Formula & System & Functional & Remark & E$_{removal}$ (neutral F to infinite separation, unrelaxed) [eV] \\
\hline
(100)-oriented Si (2×1 reconstruction, starting termination of one H per dimer atom, subsequent HF uptake of 0.8 nm⁻²) & recoil ejection of F from the surface, momentum imparted along the outward normal to the topmost atom, F, held to the surface by 1 F-Si bond, 1.18 nm² surface cell at 0 K & r2SCAN+rVV10 on r2SCAN geometries & the same calculation in r2SCAN missed its lab check on differences between elements' cohesive energies & 6.00 \\